Crystal	Symmetry	Method	Electronic contribution to the dielectric constant	Frequency of the softest optical mode at the Brillouin-zone center [1/cm]	Maximum zone-center phonon frequency with LO-TO splitting [1/cm]	Average polar-mode frequency ⟨ω⟩ [1/cm]
Na2TlAgF6	R3	r²SCAN	2.62	74	438	149